Ba2Cd2In [Immm, #71] | PET-MAD-S 1.6 (machine-learned potential) | lowest optical-branch frequency at the BZ center (negative for an imaginary mode): 52.34 cm^-1
Mg6ZnO7 [Immm] | PBEsol (remark: doubtful) | direction-averaged hole mass mh (harmonic mean): 2.214 mₑ
YCo2GeAs [Fmm2] | OFR2 | density of states within about 0.4 eV of the Fermi energy: 0.558 states/eV per atom | spin polarization near the Fermi level: 13.85 % | largest atomic spin magnetic moment: 0.695 μB
Rb2BaPtO4 [I-4m2, #119] | OFR2 | ΔEf: -1.47 eV atom⁻¹
Nb8Ag [I4/mmm, #139], under biaxial strain of -0.5% in the (001) plane | PET-OMat-S (machine-learned potential) | lowest optical-branch frequency at the BZ center (negative for an imaginary mode): 100.8 cm^-1
KAuO [I4/mmm, #139] | HISS | calculated bandgap energy: 3.20 eV
ScAl2N3 [I-4m2, #119], under 2.5 GPa pressure | r2SCAN | lowest optical-branch frequency at the BZ center (negative for an imaginary mode): 216.7 cm^-1 | mean κ_lat (T = 300 K): 100.8 W/(m·K) | κL (⊥ c, 300 K): 125.9 W/(m·K) | average κL at 300 K (isotopically pure): 100.9 W/(m·K)
BaN6 [Fddd, #70] | HSE06 | calculated minimum direct energy gap: 5.086 eV
SiS [Cmc21] | PBEsol+D3(BJ) | volume: 20.4 Å³/atom
LaAgCdSb2 [P3m1, #156], +1.5% shear, axes [11-20] and [1-100] | HSE06 | calculated minimum direct energy gap: 0.970 eV | elastic strain energy: 0.670 meV/atom | tangential stress: 0.499 GPa
InSiTe3 [P-31m, #162], uniaxially strained by -0.8% along [1-100] | rVV10 | lowest optical-branch frequency at the BZ center (negative for an imaginary mode): 26.36 cm^-1
La2Cu4Zn2GaSn [C222, #21] | r2SCAN | volume: 19.0 Å³/atom
SrPdO3 [P6_322, #182] | HSE06 | calculated bandgap energy: 3.50 eV
Ba2Zn2SiGe [P-6m2, #187] | HSE06 | calculated bandgap energy: 0.00 eV
Mg4TeSe3 [Pm-3m], +2% biaxial strain in the (111) plane, other dimensions held | HISS | calculated minimum direct energy gap: 2.244 eV | elastic strain energy: 8.071 meV/atom | average of the two in-plane principal stresses (tension taken as positive): 2.833 GPa
C [Fd-3m, #227], under biaxial strain of +1.2% in the (110) plane | HSE06+BSE | refractive index at λ = 589 nm from the Bethe–Salpeter equation: 2.529; vs observed: unstrained C (diamond, Fd-3m): refractive index 2.4 (293 K)
LuBrI2 [P2_1/m, #11], under biaxial strain of +1.5% in the (010) plane | rVV10 | calculated bandgap energy: 2.33 eV
CdSc2ZrO [P4/mmm, #123] | r2SCAN | resistivity ρ at 300 K: 29.6 μΩ-cm
CaLaAuCu [P3m1, #156] | r2SCAN | crystal density: 6.859 g/cm3 | mean nearest-neighbour (NN) spacing: 2.786 Å | a: 4.927 Å | cell length c: 5.061 Å | average nearest-neighbor distance at the 2-coordinate Au site: 2.530 Å
MnP-type NiSi [Pnma], -2% uniaxial strain along [001] | AM05 | calculated bandgap energy: 0.00 eV; vs observed: unstrained NiSi (Pnma): band gap 0 eV (metallic, no gap)
SrCuYS3 [Cmcm, #63] | PBEsol | lowest optical-branch frequency at the BZ center (negative for an imaginary mode): 59.74 cm^-1 | relative permittivity εr (electronic contribution, averaged over directions): 6.945 | n∞ (orientational average): 2.635
Ga4PAs2Sb [I-4, #82] | r2SCAN | ΔEf: -0.39 eV atom⁻¹
TiNbMoZn [P4mm, #99] | r2SCAN | ΔEf: -0.16 eV atom⁻¹
AgBS2 [I-42d, #122] | PBEsol | volume: 15.7 Å³/atom